Calculated properties

Task: estimate the r²SCAN result for In-doped monoclinic ZrO<sub>2</sub> (P21/c) with In on 12.5% of cation sites and charge-compensating vacancies on 3.12% of O sites (zero external stress, random alloy modelled by one Zr<sub>28</sub>In<sub>4</sub>O<sub>62</sub> SQS) (remark: not checked against measurements).
Answer: total energy difference with respect to the polar Pca2_1 polymorph -46.6 meV per formula unit

Q: What does DFT-LDA give for P21/c-phase ZrO<sub>2</sub> doped with molybdenum (12.5% of cation sites), charge-balanced by cation vacancies (6.25% of cation sites) (zero external stress, random alloy modelled by one Zr<sub>26</sub>Mo<sub>4</sub>O<sub>64</sub> SQS) (remark: not checked against measurements)?
A: The total energy difference with respect to the polar Pca2_1 polymorph is -39.7 meV per formula unit.

Q: What does GGA-PBEsol give for Si:Hf<sub>0.5</sub>Zr<sub>0.5</sub>O<sub>2</sub>, tetragonal P42/nmc, 3.12% cation-site substitution with 1.56% O-site vacancies that are not charge-compensated (zero external stress, random alloy modelled by one Zr<sub>16</sub>Hf<sub>15</sub>SiO<sub>63</sub> SQS) (remark: the same calculation in r2SCAN+rVV10 missed its lab check)?
A: The total energy difference with respect to the polar Pca2_1 polymorph is 15.2 meV per formula unit.

Q: What does DFT-LDA give for tetragonal (P42/nmc) ZrO<sub>2</sub>:Al with Al at a cation-site fraction of 12.5% and compensating V_O at an O-site fraction of 3.12% (zero external stress, random alloy modelled by one Zr<sub>28</sub>Al<sub>4</sub>O<sub>62</sub> SQS) (remark: the same calculation in r2SCAN+rVV10 missed its lab check; the polar phase is strongly distorted; the tetragonal cell is distorted, and is tetragonal only on average)?
A: The total energy difference with respect to the polar Pca2_1 polymorph is -40.7 meV per formula unit.

Task: estimate the HSE06 on r2SCAN+rVV10 geometries result for antipolar o-ZrO<sub>2</sub> (Pbca) containing 3.12% La and 3.12% Al on a cation basis plus compensating V_O on 1.56% of the O sublattice (zero external stress, random alloy modelled by one Zr<sub>30</sub>LaAlO<sub>63</sub> SQS) (remark: not checked against measurements).
Answer: total energy difference with respect to the polar Pca2_1 polymorph -10.9 meV per formula unit

Task: estimate the r²SCAN result for a Pbcn-phase HfO<sub>2</sub> supercell with substitutional doping of 3.12 Y per 100 cations and 1.56 F per 100 anions (zero external stress, random alloy modelled by one Hf<sub>31</sub>YO<sub>63</sub>F SQS) (remark: not checked against measurements).
Answer: total energy difference with respect to the polar Pca2_1 polymorph 28.0 meV per formula unit

Task: estimate the GGA-PBEsol result for antipolar o-ZrO<sub>2</sub> (Pbca) containing 6.25% La and 6.25% Al on a cation basis plus compensating V_O on 3.12% of the O sublattice (zero external stress, random alloy modelled by one Zr<sub>28</sub>La<sub>2</sub>Al<sub>2</sub>O<sub>62</sub> SQS) (remark: not checked against measurements; the polar phase is strongly distorted).
Answer: total energy difference with respect to the polar Pca2_1 polymorph -5.5 meV per formula unit

Q: What does DFT-LDA give for co-substituted antipolar Pbca-Hf<sub>0.5</sub>Zr<sub>0.5</sub>O<sub>2</sub> with Ta at a cation fraction of 3.12% and N at an anion fraction of 1.56% (zero external stress, random alloy modelled by one Zr<sub>16</sub>Hf<sub>15</sub>TaO<sub>63</sub>N SQS) (remark: not checked against measurements)?
A: The total energy difference with respect to the polar Pca2_1 polymorph is -14.3 meV per formula unit.

Q: What does r2SCAN+rVV10 give for Pb:HfO<sub>2</sub> in the antipolar Pbca phase, 3.12 cation% Pb, with compensating V_O on 1.56% of O sites (zero external stress, random alloy modelled by one Hf<sub>31</sub>PbO<sub>63</sub> SQS) (remark: not checked against measurements)?
A: The total energy difference with respect to the polar Pca2_1 polymorph is -15.7 meV per formula unit.

Q: What does r2SCAN+rVV10 give for antipolar Pbca HfO<sub>2</sub> with a cation-site Sc fraction of 6.25% and O-site vacancy fractions of 1.56% compensating plus 3.12% uncompensated (zero external stress, random alloy modelled by one Hf<sub>30</sub>Sc<sub>2</sub>O<sub>61</sub> SQS) (remark: not checked against measurements)?
A: The total energy difference with respect to the polar Pca2_1 polymorph is -15.4 meV per formula unit.

Q: What does r2SCAN+rVV10 give for Mg-doped monoclinic Hf<sub>0.5</sub>Zr<sub>0.5</sub>O<sub>2</sub> (P21/c) with Mg on 6.25% of cation sites and charge-compensating vacancies on 3.12% of O sites (zero external stress, random alloy modelled by one Hf<sub>15</sub>Zr<sub>15</sub>Mg<sub>2</sub>O<sub>62</sub> SQS) (remark: not checked against measurements)?
A: The total energy difference with respect to the polar Pca2_1 polymorph is -39.7 meV per formula unit.

Q: What does r2SCAN+rVV10 give for tetragonal (P42/nmc) ZrO<sub>2</sub> co-doped with 6.25 at.% Gd and 6.25 at.% Nb (cation basis) (zero external stress, random alloy modelled by one Zr<sub>28</sub>Gd<sub>2</sub>Nb<sub>2</sub>O<sub>64</sub> SQS) (remark: this method missed its lab check)?
A: The total energy difference with respect to the polar Pca2_1 polymorph is 7.5 meV per formula unit.